{"compound": "Ag2 Be1 Pb1 Se4", "space_group": "No. 82", "method": "r2SCAN meta-GGA", "remark": "without LO-TO splitting", "ω_max(Γ) [cm-1]": 456}